Simulation summary

TiAgCuAl9 [P4mm]; TM; electronic DOS in a window of about ±0.4 eV centered on the Fermi energy 0.412 states/eV per atom
trigonal Cs₂RbNa₁₅As₆ [P31m]; M11; median of the optical transition energies 7.716 eV
monoclinic SrNiSnSi [Pm]; SOGGA11; electronic DOS in a window of about ±0.4 eV centered on the Fermi energy 0.476 states/eV per atom
orthorhombic Ba₂GaSe(001) [Cmcm], 4.5 Å thin film; HSE06 hybrid DFT (remark: doubtful: this k-mesh is coarse for a metal); CBM depth below vacuum 1.64 eV
monoclinic VAu₅ [P2/m]; AM05; computed energy band gap 0.00 eV
trigonal Hf₃ZrP₄ [P3m1], neutral vacancy on the Zr sublattice, 32 atoms/cell; MS-B86bl; electronic DOS in a window of about ±0.4 eV centered on the Fermi energy 0.328 states/eV per atom
hexagonal MgPdGa [P6̄2m]; PET-OMAD-S (machine-learned potential); formation energy from the elements -0.59 eV/atom
CrB-type manganese monoboride(001), 8.8 Å thin film; r2SCAN meta-GGA; work function φ 4.53 eV
orthorhombic Fe₃Co₂Pt₄Ni [Pmm2]; EAM (force field) (remark: without LO-TO splitting); ω_max(Γ) 260 cm⁻¹
Ag4Al3 [R3m], (11-20) surface, 5.8 Å film; r2SCAN meta-GGA; work function φ 4.21 eV
hexagonal Sc₃GaO(101̄0) [P6₃/mmc], 21.0 Å thin film; r2SCAN meta-GGA; electronic DOS in a window of about ±0.2 eV centered on the Fermi energy 0.967 states/eV per atom
orthorhombic Hf₂ZnC [Cmcm]; DFT (PBEsol); electronic DOS in a window of about ±0.2 eV centered on the Fermi energy 0.401 states/eV per atom; G_Hill 71.48 GPa; E_Hill 184.7 GPa; ν_H 0.292; speed of sound (longitudinal, polycrystalline) 4.547 km s⁻¹; S-wave velocity of the polycrystalline material 2.464 km s⁻¹
monoclinic TiTa₂W₂Mo₄ [C2/m]; EAM (force field); lowest ω_opt(Γ) (< 0 if imaginary) 99.78 cm⁻¹
Sc3PdO [I4/mcm]; r2SCAN meta-GGA; volume 16.4 Å3/atom
Pd2AuZn, (110) film, about 9 Å thick, with Cu for the outermost Au; HSE03; work function φ 4.54 eV
NaBi3O4Br2 [Amm2]; r2SCAN meta-GGA; volume 19.7 Å3/atom
monoclinic HfTi₄MoN₆ [C2/m], neutral vacancy on the N sublattice (next to 2 Hf and 4 Ti), vs. pure elements, 36 atoms/cell; HSE06 hybrid DFT (remark: doubtful: it includes the strain energy of another functional's geometry); formation energy E_f 2.79 eV
monoclinic CsHF [C2/m], neutral vacancy on the Cs sublattice, vs. pure elements, 24 atoms/cell; r2SCAN meta-GGA; formation energy E_f 4.81 eV
orthorhombic Na₂PdSe₂(100) [Cmc2₁], 7.4 Å thin film; HISS; computed energy band gap 1.15 eV
monoclinic ZrTi₃Ge₃Si₅ [P2], In atom occupying a Ge lattice site (next to 2 Ge, 3 Si, 3 Ti and 2 Zr), 1/9 substitution; PET-OMAD-S (machine-learned potential); substitution energy 1.41 eV
orthorhombic Na₄Ag₂PSb [Amm2], Ge atom occupying a Sb lattice site, 1/4 substitution; HSE06 hybrid DFT; computed widest band gap in the vicinity of the Fermi level 0.217 eV; computed electronic gap between occupied and empty levels 0.000 eV; total spin magnetic moment of the cell 1 μB; largest single-site spin moment (m_max) 0.254 μB
monoclinic Sc₅C [C2/m]; DFT (PBEsol); a-axis lattice constant 5.646 angstrom; length of lattice vector b 3.258 angstrom; lattice parameter c 13.63 angstrom; crystallographic density D_x 3.168 g/cm^3; nearest-neighbor distance averaged over all atoms 2.729 angstrom; average distance between C and its 6 nearest neighbours 2.248 angstrom
monoclinic YPt₂In [P2₁/m]; PET-MAD-S 1.6 (machine-learned potential); bulk modulus B_0 114 GPa
triclinic SnHgS₂ [P1̄]; HSE06 hybrid DFT; electronic DOS in a window of about ±0.2 eV centered on the Fermi energy 0.262 states/eV per atom
rhombohedral VTe₂ (vanadium ditelluride) [R3m], 2D form, 4L; DFT-LDA; electronic DOS in a window of about ±0.2 eV centered on the Fermi energy 0.749 states/eV per atom; spin polarization near the Fermi level -9.47 %; largest single-site spin moment (m_max) 0.655 μB
Cu2SnTe3 [Imm2], (010) surface, 6.4 Å film; DFT-LDA; work function φ 4.93 eV
triclinic S₄O₁₅I₂ [P1], Se atom occupying an I lattice site (site 1 of 2), doped with 16.7% selenium; PBE0-1/3 (remark: doubtful: differences from other cells or methods may come from unequal k-meshes, smearings or other settings); largest single-site spin moment (m_max) 0.282 μB
KCaAs [P4/nmm], (100) surface, 5.1 Å film; HSE06 hybrid DFT; valence band maximum below the vacuum level 2.79 eV
tetragonal TaCuZn₂(110) [P4/mmm], 5.9 Å thin film; r2SCAN meta-GGA; electronic DOS in a window of about ±0.2 eV centered on the Fermi energy 0.553 states/eV per atom
monoclinic CaAg₂ZnF₈ [C2/m], neutral vacancy on the Ag sublattice, 24 atoms/cell; r²SCAN+D3(BJ); electronic DOS in a window of about ±0.4 eV centered on the Fermi energy 0.305 states/eV per atom
Ti3CrAl2C2 [P3m1], Sc substituting for Ti (site 3 of 3), 1 in 12; r2SCAN meta-GGA; electronic DOS in a window of about ±0.4 eV centered on the Fermi energy 0.474 states/eV per atom
cubic TaRu₃B [Pm3̄m], Nb atom occupying a Ta lattice site, 1/8 substitution; r2SCAN meta-GGA; a-axis lattice constant 4.043 angstrom; average of the 12 shortest interatomic distances from the doping site 2.863 angstrom; atomic volume change ΔΩ/Ω_0 0.058 %